Computed values

LaNiGaN (lanthanum nickel gallium nitride) (space group P4/nmm) by r2SCAN meta-GGA => small-sphere absorption in water over the 400–700 nm range 17 μm²/μm³, small-sphere absorption in water over the 700–1350 nm range 12 μm²/μm³
Fe2RuSi (iron ruthenium silicide) (space group Pmmm) by r2SCAN meta-GGA => mean Bader charge on iron atoms 0.26 e, mean Bader charge on ruthenium atoms -0.84 e, mean Bader charge on silicon atoms 0.32 e
PdPt6Al (space group P4/mmm) by r2SCAN meta-GGA => Re εr at 633 nm wavelength -14, Im(ε) at 633 nm 21
AgTaSe3 (silver tantalum selenide) (space group Cmcm) by r2SCAN meta-GGA => DOS at the Fermi level 0.030 per eV per atom
MgRuPtGa (space group Pmmm) by r2SCAN meta-GGA => volume 14.4 Å^3/atom
clinopyroxene CaGe2NiO6 by r2SCAN+U => calculated electronic band gap 3.31 eV
Au5Sn2Ge2 (space group C2/m) by r2SCAN meta-GGA => Sn-site Vzz -6.43 ×10²¹ V/m², ηQ(Sn) 0.93, Ge-site Vzz -6.39 ×10²¹ V/m², ηQ(Ge) 0.62, Ge NQCC (absolute value) 30.3 MHz, highest Ge NQR frequency 4.89 MHz
Eu3Cu2Zn2P4 (space group P-3m1) by r2SCAN meta-GGA => occupied Zn 3d band centre relative to EF -8.11 eV, n(P 3p) per atom summed over filled states 4.2, occupied P 3p band centre relative to EF -3.53 eV
SrAg5Se4 (strontium silver selenide) (space group Immm) by r2SCAN meta-GGA => Sr-site Vzz 0.51 ×10²¹ V/m², ηQ(Sr) 0.22, Sr NQCC (absolute value) 3.74 MHz, highest Sr NQR frequency 0.620 MHz
Mg3Ir4Al intermetallic (space group P4/mmm) by r2SCAN meta-GGA => formation energy per atom -0.53 eV per atom
Y2Se (space group P-3m1) by r2SCAN+rVV10 => Y-site Vzz -1.45 ×10²¹ V/m², ηQ(Y) 0.00, Se-site Vzz 2.02 ×10²¹ V/m², ηQ(Se) 0.00
Y4Cu3Ag intermetallic (space group Pmmm) by r2SCAN meta-GGA => formation energy per atom -0.24 eV per atom
CsPuCl14 (cesium plutonium chloride) (space group C2) by r2SCAN+rVV10 => DOS at the Fermi level 0.21 per eV per atom
La2ScRh4Si3 (lanthanum scandium rhodium silicide) (space group P-4m2) by r2SCAN meta-GGA => bare Drude plasma energy 3.41 eV, lowest principal unscreened plasma frequency 2.90 eV, lowest bulk plasmon energy 15.24 eV, solar absorptivity of the opaque material 48 %, VLT (10 nm film) 28 %, width of the hyperbolic region 0.00 eV
ScCoBi intermetallic (space group F-43m) by r2SCAN meta-GGA => 11 component of the elastic stiffness tensor in Voigt notation 160 GPa, 12 component of the elastic stiffness tensor in Voigt notation 45.8 GPa, 44 component of the elastic stiffness tensor in Voigt notation 48.6 GPa
HfRu3Ga2 intermetallic (space group P-3m1) by r2SCAN meta-GGA => interband ε2 at 3 eV 17, interband ε2 at 5 eV 14
CaMgCd4 intermetallic (space group C2/m) by r2SCAN meta-GGA => resistivity–mean free path product along the worst axis 12.5 ×10⁻¹⁶ Ω m²
MgMn3O7 (magnesium manganese oxide) (space group R-3) by r2SCAN+U => me* 1.80 m0
Sr3In4Sn2 (space group C2/m) by r2SCAN meta-GGA => resistivity–mean free path product along the worst axis 100 ×10⁻¹⁶ Ω m²
Cs2KAgO2 (space group Pnnm) by r2SCAN+rVV10 shifted to the HSE06 gap => refractive index n (λ → ∞) 1.93, optical permittivity ε_opt 3.74, refractive index at 589 nm 2.01, optical anisotropy Δn in the long-wavelength limit 0.033, birefringence (λ = 589 nm) 0.042, Vd 16
C13H9AgN4O3 (space group Cc) by r2SCAN+rVV10 => mh at 2° to the (100) plane normal 23 m0, effective hole mass parallel to b 32 m0, effective hole mass along a direction tilted 2° from the c axis 38 m0
Li2UPd5 intermetallic (space group I4/mmm) by r2SCAN meta-GGA => Li–Pd nearest-neighbor distance 2.59 Å, minimum Pd–Pd interatomic distance 2.87 Å, U–Pd nearest-neighbor distance 2.87 Å
FeGeSe (space group P21/c) by r2SCAN meta-GGA => Fe–Ge nearest-neighbor distance 2.34 Å, Fe–Se nearest-neighbor distance 2.34 Å
TiRh5Ga4 intermetallic (space group P4/mmm) by r2SCAN meta-GGA => interband ε2 at 3 eV 16, interband ε2 at 5 eV 6.5
Bi3In5S12 (space group C2/m) by r2SCAN shifted to the HSE06 gap => n (λ = 589 nm, E at 37° to c) 3.25, real part of the refractive index for E ∥ b at 589 nm 3.32, principal refractive index at 589 nm (37° from a) 3.37
Zr4NbTe4 (zirconium niobium telluride) (space group I4/m) by r2SCAN meta-GGA => calculated electronic band gap 0.00 eV
YScAg2Ge2 (yttrium scandium silver germanide) (space group P3m1) by r2SCAN meta-GGA (remark: metallic, and in good metals electrons carry most of the heat) => B/G 1.90, longitudinal wave velocity 4.78 km/s, shear sound velocity 2.66 km/s, mean sound speed 2.96 km/s, θ_Debye 325 K, minimum lattice thermal conductivity κ_min 0.76 W/(m·K)
AcIn2PuTe4 (space group P2/m) by r2SCAN+rVV10 => Pu–Te nearest-neighbor distance 3.18 Å, Ac–Te nearest-neighbor distance 3.30 Å, In–Te nearest-neighbor distance 3.36 Å
Rb2SrCl4 (rubidium strontium chloride) (space group Pbam) by HSE06 hybrid DFT => calculated electronic band gap 6.35 eV
GeK2O9Si3 (space group P63/m) by r2SCAN meta-GGA => n(K 3p) per atom summed over filled states 6.0, occupied K 3p band center relative to the valence band maximum -11.46 eV, n(Ge 4s) per atom summed over filled states 0.6, occupied Ge 4s band center relative to the valence band maximum -8.39 eV, n(Ge 4p) per atom summed over filled states 1.0, occupied Ge 4p band center relative to the valence band maximum -5.23 eV
CrHLiO5P (space group P-1) by r2SCAN+U => electron effective mass at 3° from the c axis 1.4 m0, effective electron mass at 29° to the b* axis 6.8 m0, electron effective mass at 10° from [1−10] 14 m0
HfPSbTi (space group P63mc) by r2SCAN meta-GGA => plasma frequency 2.28 eV, Fermi-surface rms average of vF 3.82 ×10⁵ m/s, bulk resistivity × electron mean free path 38.9 ×10⁻¹⁶ Ω m², ωp,min 2.04 eV, maximum plasma frequency 2.39 eV, resistivity × MFP along the best axis 34.6 ×10⁻¹⁶ Ω m²